Computed values

* antipolar orthorhombic (Pbca) ZrO2, clamped to the polar phase's (101) plane at -3% biaxial strain, in its own lowest orientation: r2SCAN+rVV10 Q_Bader(Zr), mean 2.68 e, Q_Bader(O), mean -1.34 e
* antipolar orthorhombic (Pbca) ZrO2 with N on 3.12% of the anion sites and compensating vacancies on 1.56% of the O sites, clamped to the polar phase's (111) plane at 0% biaxial strain, in its own lowest orientation, Zr32O61N2 cell: r2SCAN+rVV10 Q_Bader(Zr), mean 2.67 e, Q_Bader(O), mean -1.35 e, Q_Bader(N), mean -1.68 e